WO2Se (#123); PBE; lattice constant a: 3.803 Å; lattice constant c: 5.064 Å; density: 6.685 g/cm³; mean distance to the nearest neighbour: 2.059 Å
AgAl5S8 (#216), at a pressure of 3 GPa; PBE; lattice constant a: 10.08 Å; density: 3.241 g/cm³; mean distance to the nearest neighbour: 2.340 Å; shortest distance from Al to its first shell of neighbours: 2.329 Å; longest distance from Al to its first shell of neighbours: 2.507 Å; change in volume: -3.282 % [lab value: Ag0.5Al2.5S4 (alloy, spinel, Fd-3m) at ambient pressure: density = 3.26 g/cm³ (X-ray density)]
SrLaCuO4 (#107), biaxially strained by +3% in the (001) plane; r2SCAN; lattice constant a: 3.959 Å; lattice constant c: 12.13 Å; density: 6.186 g/cm³; mean distance to the nearest neighbour: 2.102 Å; shortest distance from La to its first shell of neighbours: 2.324 Å; longest distance from La to its first shell of neighbours: 2.814 Å
GaAlNP (#156), biaxially strained by -1% in the (0001) plane; LDA; lattice constant a: 3.420 Å; lattice constant c: 11.40 Å; density: 4.075 g/cm³; mean distance to the nearest neighbour: 2.041 Å; shortest distance from Ga to its first shell of neighbours: 1.962 Å; longest distance from Ga to its first shell of neighbours: 2.308 Å
MgCdS2 (P3m1); PBEsol; lattice constant a: 4.076 Å; lattice constant c: 6.578 Å; density: 3.523 g/cm³; mean distance to the nearest neighbour: 2.469 Å
La2MnHfO6 (#123); PBEsol; lattice constant a: 3.993 Å; lattice constant c: 7.888 Å; density: 8.017 g/cm³; mean distance to the nearest neighbour: 2.098 Å
WSnSe4 (#156); rVV10; lattice constant a: 3.691 Å; lattice constant c: 12.47 Å; density: 6.978 g/cm³; mean distance to the nearest neighbour: 2.673 Å
In2Ga2N3As (P3m1), at 3 GPa; r²SCAN+D3(BJ); lattice constant a: 3.193 Å; lattice constant c: 14.02 Å; density: 6.520 g/cm³; mean distance to the nearest neighbour: 2.064 Å; shortest distance from N to its first shell of neighbours: 1.933 Å; longest distance from N to its first shell of neighbours: 2.156 Å